First-principles data

At the HSE06 hybrid DFT level, Sn4TeSe7 (R3m) shows a calculated min. direct gap of 0.55 eV and a calculated E_g (with SOC) of 0.38 eV.

According to r2SCAN meta-GGA, cubic barium fluoride has a formation energy from the elements of -4.18 eV atom⁻¹. In experiments on BaF2 (Fm-3m), the formation enthalpy is -287 kcal/mol, or -4.149 eV/atom (fluorite type, 298 K).

According to r²SCAN+rVV10, TiNb8Ga8Sb7 (P4mm) has a shear modulus of 75 GPa and a Young's modulus of 187 GPa.

According to DD-r²SCANH with spin-orbit coupling, Ca6BeTh6F30 (R-3, rhombohedral) has a calculated VBM–CBM gap of 2.54 eV.

According to derived from HSE06, and from the study of self-trapping (r²SCAN, with the carrier's self-interaction removed), with any spin-orbit correction, monoclinic HfO2 (P21/c) has a calculated bandgap with any SOC correction, minus the depth of the electron polaron level of 4.92 eV.

According to r2SCAN meta-GGA, KCuSi4O9 (C2/m, monoclinic) has a total magnetic moment per atom of 0.00 Bohr magnetons per atom.

At the r2SCAN meta-GGA level, a neutral N vacancy in Ba2Mg2Zn2B3As4N3 (P-1, triclinic) (N-rich) shows an E_f of 7.66 eV.

According to HSE06 with spin-orbit coupling, Ag3SbSe4 (I-42m, tetragonal) has a difference between the direct and fundamental band gaps (HSE06+SOC) of 0.00 eV and a HSE06 energy gap without minus with spin-orbit interaction of 0.09 eV.

According to r2SCAN meta-GGA, MnFeCo2 (Fm-3m, cubic) has a spin polarization P of the electric current (P < 0 for minority spin) of 71 %, a smallest unscreened plasma frequency for any polarisation direction of 3.22 eV, a maximum directional plasma frequency ω_p,max of 3.22 eV, a resistivity–MFP product of 18.3 10⁻¹⁶ Ω m², a best-axis ρλ product of 18.3 10⁻¹⁶ Ω m² and a resistivity–mean free path product along the least favorable axis of 18.3 10⁻¹⁶ Ω m².

At the r2SCAN meta-GGA level, ruthenium monosilicide (RuSi) (Pnma, orthorhombic) shows a calculated density of 7.99 g/cm3, a signed distance to the hull of all other phases (positive above) of 83 meV/atom, a cohesive energy of 6.06 eV atom⁻¹ and a D(E_F) of 0.64 per eV per atom. In the lab, RuSi (FeSi type, P213) shows a density of 8.25 g/cm³.

At the Boltzmann equation in PET-MAD, on a structure that the potential relaxed and DFT didn't level, alpha-alumina (temperature: 300) shows a mean LTC at 300 K (phonon Boltzmann equation, machine-learned force field) of 31.28 W m-1 K-1, a lattice thermal conductivity (LTC) along the highest-LTC direction, MLFF-based BTE, 300 K of 33.92 W m-1 K-1, a lattice thermal conductivity along the least conductive direction at 300 K (BTE, machine-learned potential) of 29.96 W m-1 K-1, a ratio of largest to smallest principal lattice thermal conductivity at 300 K from the phonon Boltzmann equation with a machine-learnt potential of 1.13, a Tr(κ_L)/3 of the isotope-pure crystal at 300 K from the phonon Boltzmann equation with an ML interatomic potential of 31.32 W m-1 K-1 and a mode-averaged relative phonon linewidth ⟨Γ/ω⟩ (MLFF + BTE, 300 K) of 0.84 %. As measured, it has a thermal conductivity of 29 W/(m K) (99% alumina).

According to r²SCAN+U, KCa6O6(O2) (P4/nmm, tetragonal) (remark: the magnetic order is undecided) has a total magnetic moment per atom of 0.07 Bohr magnetons per atom.